| Crystal | System | Functional | Remark | Result |
|---|---|---|---|---|
| Au adatom on free-standing graphene with a H-passivated six-atom pore (one ring missing), one H on each of the 6 rim atoms | - | r²SCAN+rVV10 | not checked against measurements | trans-sheet penetration energy barrier measured from the as-landed position 1.53 eV |
| gas-phase dissociative electron attachment e⁻ + ZrCl2(NMe2) → ZrCl(NMe2) + Cl⁻ | - | B2GP-PLYP-D3(BJ)//ωB97X-D3(BJ) | not checked against measurements; a ground state's spin is unsure | thermochemical onset at 0 K 1.98 eV |
| Mg at the coincidence boundary between Cu (111) and Ru (0001) | energetically most stable site, one solute per 0.72 nm², matched 13:12 in surface cells, 16.1° rotated, Ru at -2.7% and -2.7% strain | DFT (r2SCAN) | an idealized interface, with no sites tried inside the Ru | nearest Cu neighbor distance of the Mg solute 2.47 Å; nearest Ru neighbor distance of the Mg solute 2.61 Å; Bader partial charge of the Mg impurity atom 1.59 e; magnesium solute atomic volume from Voronoi analysis 12.9 Å^3 |
| electron-attachment-induced fragmentation of vapor-phase ZnF(NH2) into Zn(NH2)⁻ and neutral F | - | PBE0-D3(BJ)//ωB97X-D3(BJ) | not checked against measurements | thermochemical onset at 0 K 4.10 eV |
| Ga dangling bond (backed by three As) with added H near the interface of HfO2 on GaAs(110) | depth 0.9 Å in GaAs, interface 2 = lower (110) GaAs face meeting HfO2 | hybrid DFT (HSE06) | one site in one model; a lower structure may be missing; not checked against measurements | passivation reaction energy relative to H2 molecules, with the Fermi level at GaAs midgap (negative if exothermic) -0.28 eV |
| C2H6 adsorbed on Si0.5Ge0.5(100)-(2×1), with one H on each dimer atom | coverage 0.82 per nm², intact | rev-vdW-DF2//r²SCAN+rVV10 | not checked against measurements; one random arrangement of the alloy | adsorption energy (negative if bound) -0.19 eV |
| borophosphosilicate glass with three B and two P to 14 Si (modelled as Si28B6P4O75) | one HCl molecule, at one cell's lowest site, centred 2.84 Å from the nearest atom of the undisturbed glass, closest contact H to O 1.65 Å, at rest | r²SCAN+rVV10 | the glass is a bond-switching model; for the intact gas, which may also react with the glass | highest harmonic frequency of the guest (host atoms fixed) 2300 cm⁻¹; 2nd highest guest harmonic frequency in the frozen-host approximation 690 cm⁻¹; 3rd highest harmonic frequency of the guest (host atoms fixed) 580 cm⁻¹; harmonic vibrational frequency of the guest's 4th highest mode with the glass atoms frozen 150 cm⁻¹; harmonic vibrational frequency of the guest's 5th highest mode with the glass atoms frozen 80 cm⁻¹; harmonic vibrational frequency of the guest's 6th highest mode with the glass atoms frozen 40 cm⁻¹ |
| gas-phase reaction TiCp(OtBu)3 → TiCp(OtBu)2 + OtBu | - | PBE0-D3(BJ) | not checked against measurements | bond dissociation enthalpy, ΔH_298 336.7 kJ mol⁻¹; ΔS_rxn at 298 K and 1 bar 207 J/(mol K) |